Simulation summary

According to r2SCAN meta-GGA, a neutral Ca interstitial in BaCaN4 [C2] (24-atom cell) has a largest host-atom relaxation distance of 0.731 Å.